Computed values

GLLB-SC gives BiSbSe2Te (space group R3m, rhombohedral) a mean electron mass of 0.15 electron masses.